{"compound": "sinoite (Si2N2O)", "system": "ε_[010] = +3%, uniaxial", "method": "DFT-PBE", "energy relative to the unstrained cell [meV/atom]": 7.381, "uniaxial stress, positive in tension [GPa]": 6.731}
{"compound": "Cu2Al2Se3Te", "space_group": "C2", "system": "uniaxial ε_[100] = +1.6%, ε⊥ = 0", "method": "PET-OMAD-S (machine-learned potential)", "energy relative to the unstrained cell [meV/atom]": 1.776, "uniaxial stress, positive in tension [GPa]": 1.557}